Computed values

MoTaSe₄ in P-6m2 (on the lattice of MoVSe4) was studied in rVV10, where its density of electronic states g(E) within roughly 0.2 eV on either side of the Fermi level equals 0.460 states/eV per atom.
Within LDA, Au₂Cu₃In in P-6m2 is found to have a density of electronic states g(E) within roughly 0.2 eV on either side of the Fermi level of 0.266 states/eV per atom.
Within HSE06, LaScNi2Sn2 in P-3m1 is found to have a density of electronic states g(E) within roughly 0.2 eV on either side of the Fermi level of 0.316 states/eV per atom, a Voigt–Reuss–Hill shear modulus of 49.27 GPa, a Hill Young's modulus EH of 125.4 GPa, a C11 of 180.3 GPa, a C12 of 82.94 GPa and a C13 of 44.53 GPa.
Within r²SCAN, In₃Ga₃Sb₂P₄ in Cm (+1.6% biaxial strain in the (001) plane, other dimensions held) (remark: without LO-TO splitting) is found to have a highest phonon wavenumber at q = 0 (without LO–TO splitting) of 330 1/cm.
Zr₃GeO₈ in C2/m was studied in r²SCAN, where its CBM effective mass equals 0.66 m₀.
MoPdGe in P-62m (on the lattice of TiPdGe) was studied in HISS, where its calculated energy gap equals 0.0 eV.
Within PET-MAD-S 1.6 (machine-learned potential), Ru2Rh4In5Ga in I4mm (+1% uniaxial strain along [110]) is found to have a lowest optical phonon frequency at Γ (imaginary shown as negative) of 64.87 1/cm.
Zr₂Mo₃Ir in R-3m (+4.5% shear strain between [11-20] and [1-100]) was studied in HSE06, where its density of electronic states g(E) within roughly 0.2 eV on either side of the Fermi level equals 0.606 states/eV per atom, its ΔE vs. the undeformed cell equals 6.444 meV/atom and its shear stress equals 2.727 GPa.
CoGa2Se4 in I-42m (+1.5% biaxial strain in the (001) plane) was studied in HSE06, where its calculated energy gap equals 2.2 eV.
MoRuIrO₆ in P3m1 (-1% biaxial strain in the (0001) plane) was studied in mBEEF, where its calculated energy gap equals 0.0 eV.
Within PBEsol, BaCaMgTe₃ in Cmcm is found to have a lowest optical phonon frequency at Γ (imaginary shown as negative) of 24.68 1/cm, an average high-frequency dielectric constant of 6.883 and a directionally averaged long-wavelength refractive index of 2.623.
Within HSE06, MgCd₂Zn₂O₅ in R3m (-1% biaxial strain in the (10-10) plane) is found to have a strain along the (10-10) plane normal of 1.151 %.